## InAl4P5 in I-4m2, No. 119
MACE-MPA-0 (machine-learned potential) results
volume: 21.8 A^3/atom

## LiMg3La2Pd4 in C222
PBEsol results
speed of sound (longitudinal, polycrystalline): 3.858 km/s
speed of sound (shear waves, polycrystal): 1.715 km/s
ΘD (elastic): 210.7 K

## Nb3Ni2 in I4/mmm, No. 139, at the lattice parameters of Nb3Pd2
r2SCAN results
average nearest-neighbor distance: 2.795 Å
average nearest-neighbor distance at the 12-coordinate Ni site: 2.810 Å

## CsSrScI6 in P312
LDA results
calculated band gap: 2.51 eV

## beta-TaNO in P21/c, No. 14
PBEsol results
average nearest-neighbor distance at the 7-coordinate Ta site: 2.088 Å

## NiAs-type RhBi in P63/mmc, No. 194
PBEsol results
bulk elastic modulus: 132 GPa

## Ag4Cd2Si2SeS7 in Pm, No. 6
LAK results
remark: doubtful: it includes the strain energy of another functional's geometry
formation enthalpy: -0.65 eV/atom

## Li8PoTe3 in Pm-3m, No. 221
r2SCAN results
εs: 8.3